Al1 As1 In1 Sb1 [No. 160], neutral In vacancy (V_In), 28-atom simulation cell, with respect to the elemental phases
functional: PBE+D3(BJ)
remark: doubtful: it includes the strain energy of another functional's geometry
E_form: 3.43 eV

Si3 Sn1 [No. 63]
functional: HSE06@PBE
calculated widest band gap in the vicinity of the Fermi level: 0.759 eV
calculated gap between the highest occupied and lowest unoccupied levels: 0.759 eV